Calculated properties

formula & symmetry & case & functional & result & expt. \\
\hline
scheelite-type KTcO4 & I41/a & - & r2SCAN & calculated bandgap 3.7 eV & - \\
β-carborundum & - & - & HSE06 & calculated direct band gap 5.756 eV & smallest direct gap 5.8 eV (3C, X5v-X1c critical point transition, assigned with band calculation, reflectivity) \\
rock-salt potassium iodide & - & - & PBE & compression modulus 11 GPa & bulk modulus 12.2 GPa (adiabatic) \\
IrO2 & P42/mnm & +2.4% biaxial strain in the (001) plane, other dimensions held & MACE-MPA-0 (machine-learned potential) & E(ε) − E(0) 20.10 meV atom⁻¹; ⟨σ∥⟩ (tension positive) 11.45 GPa & - \\